First-principles data

formula & symmetry & system & theory & remark & (-1/0) CTL above the VBM [eV] & (-1/0) CTL below the CBM [eV] \\
\hline
In3AlAs4 & P-43m & Ca on In's site, an ordered alloy & HSE06 + a hydrogenic model with r²SCAN's band mass & spin-orbit coupling matters here, and is left out; not checked against measurements & 0.04 & 0.99 \\